Q: What does RPBE give for cadmium telluride (F-43m) (in compression along [110], other stresses relaxed) (remark: not checked against measurements; in r2SCAN an instability sets in before the peak)?
A: The ideal compressive strength (first maximum of the true stress) is 10.6 GPa and the nominal compressive strain at the stress maximum is 22 %.